orthorhombic calcium titanate (Pnma), vacant Ti site
functional: HSE
remark: further charges may be stable; By its imaginary polar vibration the perfect crystal would distort at 0 K, and these numbers are for the undistorted form
(2+/0) transition level above the valence band: 1.35 eV
(2+/0) transition level below the conduction band: 2.57 eV
(0/4-) transition level above the valence band: 1.62 eV
(0/4-) transition level below the conduction band: 2.31 eV

hafnon (hafnium silicate), F dopant on an O site
functional: r²SCAN
remark: the host may rearrange around F_O(-1)
(+/-) transition level above the valence band: 4.65 eV